{"formula": "WAsI", "sg": "P-6m2", "case": "external pressure of 4 GPa", "xc": "PBE+D3(BJ)", "volume [Å³ per atom]": 19.8}
{"formula": "Sc2Ge2Te5", "sg": "P-3m1", "xc": "DFT-LDA", "remark": "without LO-TO splitting", "top optical phonon [cm⁻¹]": 248}
{"formula": "manganese ruthenium silicide (MnRu2Si)", "sg": "Fm-3m", "case": "keeping the MnCo2Si lattice", "xc": "SevenNet-l3i5 (machine-learned potential)", "remark": "without LO-TO splitting", "top optical phonon [cm⁻¹]": 312}
{"formula": "calcium manganese vanadium oxide (Ca2MnVO6)", "sg": "P4/mmm", "xc": "DFT (PBE)", "density of states within about 0.2 eV of the Fermi level [states/eV per atom]": 0.212, "spin polarisation near the Fermi level [%]": -29.14}
{"formula": "tantalum tin selenide (TaSnSe4)", "sg": "P-3m1", "case": "+1.5% equibiaxial strain in (0001)", "xc": "PBE+D3(BJ)", "volume [Å³ per atom]": 23.8}
{"formula": "AlB2-type yttrium diboride", "xc": "PET-OMAD-S (machine-learned potential)", "bulk modulus [GPa]": 154}
{"formula": "nickel iridium chloride (NiIrCl6)", "sg": "C2", "xc": "PBE+D3(BJ)", "mean distance from the Ir site to its 6 nearest neighbours [Å]": 2.333}
{"formula": "lanthanum yttrium copper sulfide (LaYCuS4)", "sg": "I4mm", "case": "external pressure of 15 GPa", "xc": "MACE-MPA-0 (machine-learned potential)", "volume [Å³ per atom]": 17.8}